Calculated properties

| formula | space group | case | theory | remark | result |
|---|---|---|---|---|---|
| neptunyl difluoride | R-3m, #166 | atomically thin sheet, 2 monolayers | r2SCAN+rVV10 | - | cleavage energy E_cl 0.20 J/m² |
| La3Al3Ga | Imm2, #44 | - | GGA-PBEsol | - | atomic volume 26.4 Å3/atom |
| SrPtAuAl5 | Imm2, #44 | - | vdW-DF2 | doubtful: it includes the strain energy of another functional's geometry | E_form -0.62 eV atom⁻¹ |
| LiRaAgAs2 | I-4m2, #119 | - | r²SCAN | - | lattice parameter a 4.683 Å; c-axis length 10.82 Å |
| Bi4V2O11 | P-1, #2 | point defect W_V, 1 out of 4 | HISS | doubtful | calculated maximum gap around the Fermi energy 3.099 eV |
| orthorhombic magnesium silicon nitride | - | point defect Co_Mg, 1 out of 8 | LDA+U | - | total spin magnetic moment of the cell 3 Bohr magnetons; maximum local spin moment 2.535 Bohr magnetons |
| Hf2TiSe6 | - | atomically thin sheet | GGA-PBEsol | - | ionisation energy 5.56 eV |
| RbLiBr2 | Immm, #71 | neutral point defect V_Li, 40 atoms per supercell | WC | - | total spin magnetic moment of the cell 1 Bohr magnetons; maximum local spin moment 0.391 Bohr magnetons |